First-principles data

ZnBa3O4 in R3m
functional: DD-r²SCANH with spin-orbit coupling
calculated band gap: 4.4 eV

RbPt2S3 in R-3m
functional: HSE06
calculated band gap: 2.1 eV